Calculated properties

When thallium indium ditelluride (110)/KInTe2 (110), fit 2 is calculated with r2SCAN+rVV10, the work of separation is 0.631 J/m², the shortest distance across is 3.63 Å and the interface dipole is 1.33 eV.
When dititanium oxide (01-11)/ruthenium (10-10) is calculated with r2SCAN+rVV10, the work of separation is 4.99 J/m², the shortest distance across is 2.37 Å and the contact potential is -1.26 eV.
When rhodium (100)/AlInAs2 (100) [zincblende (110)], fit 2 is calculated with r2SCAN+rVV10 (remark: this method failed a lab check: work of separation), the work of separation is 3.61 J/m².
We ran r2SCAN+rVV10 on P213 CoSi(110) on Fm-3m BaF2(110) (remark: this method failed a lab check: work of separation) and found that its work of separation is 0.752 J/m².
When gold (111)/InSbS3 (001) is calculated with r2SCAN+rVV10 (remark: this method failed a lab check: work of separation), the work of separation is 0.533 J/m².
When I41/amd HfSiO4(101) on F-43m BeTe(110) is calculated with r2SCAN+rVV10, the work of separation is 0.512 J/m², the shortest distance across is 1.52 Å and the interface dipole is -0.682 eV.
We ran r2SCAN+rVV10 on strontium yttrium oxide (001)/ScAlN2 (010) [wurtzite (10-10)] and found that its work of separation is 2.10 J/m², its shortest distance across is 2.09 Å and its interface dipole is -0.301 eV.
When potassium (110)/indium monoselenide (0001) [P-6m2] is calculated with r2SCAN+rVV10 (remark: this method failed a lab check: work of separation), the work of separation is 0.887 J/m².